First-principles data

- trigonal Ta2Hf3ScPbSb3S18 (space group P321): r2SCAN percentage area of the main crystallographic form in the equilibrium habit 73 %, equilibrium crystal shape (ECS) flatness 5.64, equilibrium crystal shape (ECS) elongation 1, formation energy at a particle size of 5 nm -1.095 eV per atom
- rhombohedral Hf4KN5 (space group R-3m): r2SCAN percentage area of the main crystallographic form in the equilibrium habit 51 %, equilibrium crystal shape (ECS) elongation 1, sphericity of the Wulff shape 0.72, formation energy at a particle size of 5 nm -1.587 eV per atom
- rhombohedral Mo3Pb2O8 (space group R3m): r2SCAN percentage area of the main crystallographic form in the equilibrium habit 83 %, equilibrium crystal shape (ECS) elongation 1
- monoclinic InRhBa (space group P21/c): r²SCAN+rVV10 percentage area of the main crystallographic form in the equilibrium habit 26 %, weighted surface energy of the Wulff shape 0.82 J/m^2, formation energy at a particle size of 5 nm -0.295 eV per atom, sphericity of the Wulff shape 0.93